DFT results

r2SCAN predicts that a (110)-cut slab of CrGdO4 (around 10 angstroms thick, outermost oxygen swapped out for selenium) (remark: doubtful) has a net magnetic moment μ of 1.1 μB per atom.